Within r²SCAN solubility by mass action in a pair-diffusion simulation, 37 nm P-doped Si (7.5×10²⁰ cm⁻³) on B-doped Si (1×10¹⁸ cm⁻³) after annealing at 1250 °C for 0.0018 s with 0.6 times the interstitial concentration is found to have an active dopant at the surface of 32.4 10¹⁹ cm⁻³.
Ge:P (60 nm, 2×10¹⁹ cm⁻³) on Ge:Ga (1×10¹⁶ cm⁻³) annealed for 21 s at 633 °C was studied in VASP (r²SCAN) with the Fermi model, where its active dopant at the surface equals 1.93 10¹⁹ cm⁻³.